Simulation summary

Cd5Mg2Te2Se5 in Imm2
functional: HSE06
calculated band gap: 1.70 eV

CuK2SbSe4 in C2
functional: HSE06
calculated band gap: 1.79 eV

PdRb2P2 in Cmcm
functional: r2SCAN+rVV10
calculated band gap: 1.16 eV

PtRb2Se5 in P2_1/m
functional: HSE06
calculated band gap: 1.20 eV

VMoO5 (vanadyl molybdate) in Ama2
functional: HSE06
calculated band gap: 2.91 eV
measured: VMoO5 (P4/n): optical gap = 0.9 eV (direct allowed extrapolation, lower of two edges, photoacoustic spectroscopy)

YLuTl2O4 in P3m1
functional: HSE06
calculated band gap: 2.59 eV

Ti3PbO7 in P2_1/m
functional: DD-r2SCANH with spin-orbit coupling
calculated band gap: 3.66 eV

CaSrGe in Pnma
functional: HSE06
calculated band gap: 0.61 eV

CrYP in P4/nmm
functional: r²SCAN
calculated band gap: 0.00 eV

K3LaAs2O8 in P2_1
functional: r²SCAN
calculated band gap: 4.90 eV

LuTaO4 (lutetium orthotantalate) in P2_1
functional: r2SCANh
calculated band gap: 5.00 eV

Hf3In4O12 in P-1
functional: HSE06
calculated band gap: 4.28 eV